CrNi15Sb4 (space group P4/mmm) was studied in r2SCAN, where its saturation magnetization equals 0.19 T and its electron spin polarisation at ε_F equals 30 %. Within r2SCAN, CoNi3S2Se2 (space group Cmm2) is found to have a saturation magnetization of 0.13 T and an electron spin polarisation at ε_F of 53 %. Within r2SCAN+U, BaNi2F8 (barium nickel fluoride) (space group C2) is found to have a saturation magnetization of 0.15 T. Within r2SCAN, La6InSi2 (lanthanum indium silicide) (space group Immm) is found to have a saturation magnetization of 0.030 T and an electron spin polarisation at ε_F of 6 %.